Simulation summary

[HSE06] tetragonal BMg3N3 [P4/mmm], -2% biaxial strain parallel to (001): computed minimum vertical band gap = 1.775 eV, median of the energy distribution of optical transitions = 9.248 eV, strain energy per atom = 8.681 meV/atom, average in-plane stress (σ_xx + σ_yy)/2 (tensile > 0) = -6.647 GPa
[PBEsol] CaH2 [Fm-3m], started as fluorite: E − E_rutile = -111.8 meV/atom
[PBEsol] RuPt3 [Pm-3m]: compression modulus = 303 GPa
[MACE-MPA-0 (machine-learned potential)] hexagonal CNa4SSr [P-6m2] (remark: doubtful: it relaxed to a cell whose proportions differ from the given one's by over 8%; without LO-TO splitting): highest phonon wavenumber at q = 0 (without LO–TO splitting) = 260 cm⁻¹